With MS2, we obtain for Al_As^0 in Al3PAs2 [I-4m2] (relative to the pure elements, supercell of 30 atoms) (remark: doubtful: it includes the strain energy of another functional's geometry) a ΔEf of 4.01 eV. With PET-MAD-S 1.6 (machine-learned potential), we obtain for a neutral Si-on-Sn antisite in SnSi3 [R3m] (28-atom cell, Si-rich) a ΔEf of 0.08 eV. With MACE-MPA-0+D3(BJ) (machine-learned potential), we obtain for a neutral P-on-In antisite (site 1 of 4) in In4GaP3As2 [Cm] (30-atom cell, from the pure elements) a ΔEf of 1.59 eV. With PBEsol, we obtain for Va_Ge^0 (next to 3 Si and 1 Sn) in ordered Sn0.125Ge0.625Si0.25 [P3m1] (relative to the pure elements, supercell of 32 atoms) a ΔEf of 1.33 eV. With PBE+D3(BJ), we obtain for a neutral P-on-As antisite in Ga4AlP3As2 [Cm] (30-atom cell, from the pure elements) (remark: doubtful: it includes the strain energy of another functional's geometry) a ΔEf of -0.14 eV. With PET-OMat-S (machine-learned potential), we obtain for Va_Ni^0 (site 1 of 3) in CoNi3Si4 [Pm] (relative to the pure elements, supercell of 32 atoms) a ΔEf of 2.06 eV. Calculations on P_i^0 in K4Na4AsPCl2 [Pm] (relative to the pure elements, supercell of 24 atoms) with PET-OMat-S (machine-learned potential) yield a ΔEf of 0.43 eV. Calculations on Pt_i^0 in PtCuAl3 [P3m1] (relative to the pure elements, supercell of 30 atoms) with RPBE (remark: doubtful: it includes the strain energy of another functional's geometry) yield a ΔEf of -1.34 eV.